First-principles data

Cu2CdGeTe2Se2 in No. 42 by SG4 => DOS within ~0.4 eV of E_F 0.139 states/eV per atom
zirconium nickel germanide ZrNiGe in No. 62, on the lattice of TiNiGe by PBEsol => DOS within ~0.4 eV of E_F 0.428 states/eV per atom